First-principles data

According to r2SCAN, orthorhombic Ge1 Pt8 Ti2 in Immm has a real part of the dielectric constant at a wavelength of 633 nm of 12 and an ε″(633 nm) of 32.
According to r2SCAN+rVV10, CaLa5Se6 in C2/m has a real part of the dielectric constant at a wavelength of 633 nm of 0.06 and an ε″(633 nm) of 2.5.